When a regular Si–N bond in the interfacial region of Si4O5N2 on Si(001) (0.9 Å into the Si from interface 1, total charge 0, reaction: Si-N + H2 → Si-H + H-N) is calculated with DFT-r2SCAN (remark: one path at one site in one model; not checked against measurements), the initial-state energy relative to the isolated neutral site and gas-phase H2 is 1.60 eV, the energy of the transition state with respect to the neutral site plus free H2 is 3.05 eV and the final-state energy relative to the isolated neutral site and gas-phase H2 is 0.88 eV. We ran HISS on an O vacancy near the interface of SiO2 on the polar faces of Al0.25Ga0.75N (5.9 Å into the amorphous SiO2 from interface 1, the metal face, (0001), of Al0.25Ga0.75N against SiO2, total charge 0, reaction: among the atoms of Si-Si + H2, a step that breaks H-H and forms Si-H and Si-H) (remark: one path at one site in one model; may include a change elsewhere in the stack; the reactants have a lower arrangement; not checked against measurements) and found that its initial-state energy relative to the isolated neutral site and gas-phase H2 is 0.21 eV.